Computed values

a Si dangling bond (backed by three Si) with added OH near the interface of Al2O3 on Si(001), 0.6 Å into the Si from interface 2, the lower (001) face of Si against Al2O3 by HISS (remark: one site in one model; the site was built around H, so may be tight; a lower structure may be missing; its depth differs with its charge; not checked against measurements) → ΔE_rxn for passivation against O₂ and H₂ molecules at a mid-gap EF of Si (negative exothermic) -4.66 eV, ΔE_pass (from H₂O, 1/2 H₂ released, EF at Si midgap, negative if exothermic) -1.90 eV
a Ga dangling bond (backed by three N) with added OH near the interface of SiO2 on the polar faces of GaN, 0.7 Å into the GaN from interface 1, the Ga face, (0001), of GaN against SiO2 by r2SCAN meta-GGA (remark: one site in one model; the site was built around H, so may be tight; a lower structure may be missing; the passivant also bonds to other atoms; its depth differs with its charge; not checked against measurements) → passivation ΔE referenced to molecular O₂ and H₂, midgap Fermi level of GaN, negative if exothermic -3.08 eV, ΔEr of passivation by H₂O releasing 1/2 H₂ (ΔEr < 0 exothermic), EF = midgap of GaN -0.60 eV